At the r²SCAN+rVV10 level, CH4 on fully dehydroxylated α-quartz SiO2(0001), closed by siloxane bridges (coverage 0.70 per nm², intact) shows a net Bader charge on the adsorbate of 0.00 e and a vacuum level shift on adsorption of 0.01 eV.

According to RPBE, Li [Im-3m] has a lattice constant a of 3.4803 Å. When Li (Im-3m) is measured, a = 3.5 Å (bcc, 298 K).

According to rev-vdW-DF2, BCl2 on Ru(0001) with 23.6 preadsorbed B atoms per nm² (1.02 nm² cell) (remark: the layer has a lower arrangement that the search missed; the search may have missed a lower arrangement of the layer) has a net Bader charge on the adsorbate of -0.05 e, a work function change on adsorption of 0.33 eV and a highest harmonic wavenumber of the adsorbate of 841 cm-1.

According to optB88-vdW on rev-vdW-DF2 geometries, an ordered monolayer of the phosphonic acid C12H24F3O3P (R-PO(OH)2 → RPO3H* + ½ H2, R = 12,12,12-trifluorododecyl) on bare Cu(111) (4.55 molecules per nm², 1 per cell) (remark: not checked against measurements; noisy by about 0.05 eV) has a work function of the uncoated surface of 5.09 eV.

According to LAK + Landauer transport, Ti at the Σ3 (111)[1-10] symmetric tilt grain boundary in bcc Mo (substituting for Mo, 5.82 solute atoms per nm²) (remark: the same calculation in r2SCAN missed its lab check on pure metals' clean boundaries; the solute hardly binds there; the solute's site lies off the boundary plane; the functionals differ widely on the added resistance; may not be converged) has a specific resistance added to the clean boundary's of 0.195 fΩ m², a specific resistance of 1.00 fΩ m², a mean electron reflection probability of 53.8 % and a Landauer conductance per area of 0.5369 ×10¹⁵ S/m².

At the hybrid DFT (HSE06) level, interstitial H in amorphous InGaZnO4 of low density (4.75 g/cm³) (remark: a learned potential made the glass; not checked against measurements; in r2SCAN it would probably ionise first at some sites; a larger cell would probably lower r2SCAN's barrier at some sites) shows a standard deviation over sites of the lowest single-hop barrier (charge -1, from H on metal to a hydroxyl) of 0.43 eV.

According to hybrid DFT (HSE06), oxygen vacancy with incorporated hydrogen near the interface of amorphous SiO2 on amorphous InGaZnO4, model 2 (0.4 Å into the amorphous SiO2 from interface 1) (remark: one site in one model; this method missed its lab check) has an isotropic In-115 hyperfine coupling of the atom with the most spin (charge state 0) of 8678.3 MHz.

According to B3LYP-D4/C-PCM with no outer waters, [Ta(C2O4)(OH)3(H2O)] in aqueous solution (distorted octahedral, singlet, ligand bound by 2 carboxyl O; ligand, in any protonation state: oxalate) has a highest harmonic wavenumber of 3815 cm-1.

According to PBE0-D3(BJ), the gas-phase reaction SeMe(NH2) → SeMe + NH2 (remark: not checked against measurements) has a bond dissociation enthalpy at 298 K of 236.6 kJ/mol and a reaction entropy at 298 K and 1 bar of 148 J/(mol K).

According to hybrid DFT (HSE06), the aluminum–vacancy complex (Al_Si–V_N) in β-silicon nitride (charge +1, spin 1/2, on the N site with 3 Si at a mean 1.73 Å, about Cs symmetry, nucleus: N with 3 Si at 1.69 to 1.76 Å, 1.69 Å from the atom with the most spin, mean of 2 alike, the lower in isotropic coupling's size of 2 such) (remark: this charge is never the stable one) has a net p spin on the atom (in its PAW sphere) of 0.017 electrons.

At the HSE06+rVV10 on r²SCAN+rVV10 geometries level, one Cd atom on a perfect InSe monolayer without a substrate (remark: the same calculation in r2SCAN+rVV10 missed its lab check) shows a binding energy (at its deepest site, against the free atom, positive if bound) of 0.21 eV and an energy relative to the free atom (at the transition state for passing through) of 1.45 eV.

At the r²SCAN+rVV10 level, the band of the antisymmetric C-H stretch of CH3 bonded to Si (6 modes per cell) at the reacting site after the step Ge-H* + SiMe3(NMe2) → Ge-SiMe3* + HNMe2 on Ge(100)-(2×1)-H phase with all dimers doubly occupied as H–Ge–Ge–H (1.3 nm² cell) (remark: the product may have lower forms) shows a mean length of the stretching bonds of 1.094 Å and a Cartesian force constant between the bond's two atoms (along the bond) of 30.0 eV/Å².

According to HSE06-D3(BJ)//r²SCAN+rVV10, the etch step (*Ge)(*Si)Si(OH)2 + H2O(g) → (*Ge)Si(OH)3 + *SiH (H2O breaking the Si-Si back bond; once the site has reacted with 1 H2O) on Si0.5Ge0.5(100)-(2×1), with one H on each dimer atom (at the Si that starts bonded to O at 1.64, O at 1.65, Si at 2.36 and Ge at 2.41 Å, whose 2.36 Å bond breaks, 1.22 nm² cell) (remark: not checked against measurements; one random arrangement of the alloy) has an adsorption energy before reaction (negative if bound) of -0.46 eV and a reaction energy (from the separated reactants to the product) of -0.79 eV.

According to DFT (PBEsol), AgTe3 [Im-3m] (r2SCAN structure) (remark: without dispersion, so weakly bound layers or chains may lie too far apart; the lattice has imaginary phonons at 295 K in one or more functionals) has a product ρλ of resistivity and mean free path (constant mean free path) of 11.6 ×10⁻¹⁶ Ω m².

According to CCSD(T)//ωB97X-D3(BJ), the gas-phase ion-pair formation e⁻ + 1,3-C4H6 → CH2CHCCH2⁺ + H⁻ + e⁻ (parent molecule: 1,3-butadiene) (remark: not checked against measurements) has a thermochemical threshold energy at 0 K of 11.12 eV.

According to r²SCAN on HSE06 geometries, the zinc–oxygen complex (Zn_Si–O_i) in silicon (charge -1, spin 1/2, about Cs symmetry, nucleus: Zn with 4 Si at 2.34 to 2.48 Å, part of the defect, 2.48 Å from the atom with the most spin) has a quadrupole coupling eQVzz/h of ⁶⁷Zn of 41.6 MHz and a net spin on the atom (in its Voronoi cell) of 0.136 electrons.

According to ωB97M-V/SMD//B3LYP-D4 with 12 explicit outer waters, aqueous [Sb(C2H3O2)(OH)2(H2O)] (square pyramidal, singlet, ligand bound by 2 carboxyl O; ligand, in any protonation state: acetate) has a total intrinsic atomic orbital charge on the outer waters of -0.15 e.

At the DFT (r2SCAN) level, rhodium at the hafnium position in monoclinic hafnia [No. 14] (in its lowest form at each charge) (remark: the supercell may bias an open shell's anisotropy; not checked against measurements) shows a lowest principal value of the elastic dipole (positive if it expands the crystal) (charge 0) of -10.1 eV, a middle principal value of the elastic dipole (positive if it expands the crystal) (charge 0) of -0.8 eV and a highest principal value of the elastic dipole (positive if it expands the crystal) (charge 0) of 4.0 eV.

At the HSE06 on r²SCAN+rVV10 geometries level, an α-In2Se3-type monolayer of In2Se3 (at -4% biaxial strain, relaxed from a polar start, fourfold metal below and sixfold above) (remark: not checked against measurements; another form is lower than the polar one) shows a valence band maximum relative to the vacuum above (at 0.12 of the way from Γ to M) of -6.640 eV and a conduction band minimum relative to the vacuum above (at Γ) of -5.062 eV.

At the LAK + Landauer transport level, the fcc Rh Σ5(310)[001] symmetric tilt grain boundary (remark: the same calculation in r2SCAN missed its lab check) shows a specific resistance of 0.504 fΩ m², a mean electron reflection probability of 54.6 % and a Landauer conductance per area of 1.082 ×10¹⁵ S/m².

According to RPBE//rev-vdW-DF2, a (100)-oriented surface of ruthenium aluminide [No. 221] (outer planes as cut: Ru/Al/Ru/Al at depths of 0.0/1.5/3.0/4.5 Å) (remark: not checked against measurements) has a surface energy (at mid-range chemical potentials) of 3.37 J/m².

According to transition-state theory on optB88-vdW//r²SCAN+rVV10, the reaction Mo(C6H6)2 → Mo(C6H6)* + C6H6* at a full inhibitor layer of butanethiol (bound by BuSH → C4H9* + S* + ½ H2; 2.7 per nm²) on clean W(110) surface (1.48 nm² cell, gas at 10 Pa) (remark: not checked against measurements; a by-product's leaving isn't counted; a spectator ligand has slipped on or left its metal; a structure isn't fully relaxed; from a constrained structure, not a true saddle; the inhibitors move aside, over an unknown barrier; with estimated vibrations) has a log10 of the net rate per site in s⁻¹, ignoring competing reactions (150 °C) of -13.7, a log10 of the net rate per site in s⁻¹, ignoring competing reactions (250 °C) of -11.4 and a log10 of the net rate per site in s⁻¹, ignoring competing reactions (350 °C) of -9.8.

According to rev-vdW-DF2 on r²SCAN+rVV10 geometries, one Ar atom in a-Ta2O5 (at one cell's lowest site, centred 2.59 Å from the nearest atom of the undisturbed glass, closest contact Ar to O 2.76 Å) (remark: not checked against measurements; a learned potential made the glass) has a solution energy (from the free gas, negative if bound) of 0.29 eV.

At the hybrid DFT (HSE06) level, Ge on Ga's site next to a vacancy of Ga in wurtzite GaN [P63mc] (charge +1, spin 3/2, about C1 symmetry, nucleus: Ga with 4 N at 1.93 to 1.94 Å, 3.89 Å from the atom with the most spin, mean of 3 alike) (remark: the ground state is unsure; the isotropic part lacks core polarization) shows a principal ⁶⁹Ga hyperfine value (smallest in size) of -33.6 MHz, a principal ⁶⁹Ga hyperfine value (middle in size) of -34.0 MHz and a principal ⁶⁹Ga hyperfine value (largest in size) of -34.8 MHz.